Computed values

Within Stillinger-Weber (force field), Cd4Se3S in P-43m, No. 215 is found to have an excess enthalpy over a mechanical mixture of F-43m CdS and F-43m CdSe of 3.546 meV atom⁻¹.